Crystal	Symmetry	Functional	Calculated smallest direct band-gap energy Eg,dir [eV]	Theoretical density [g/cc]	Formation energy ΔEcp relative to the most competing phases [meV atom⁻¹]
CsLiSO4 (lithium cesium sulfate)	P31c, #159	r2SCAN0	8.41	3.48	9